Computed values

crystal, space group, theory, average volume per atom [Å3/atom]
MgAlSbTe, Pmn21, r2SCAN+rVV10, 31.2
orthorhombic HfTi2N2 (hafnium titanium nitride), Immm, DFT (r2SCAN), 12.3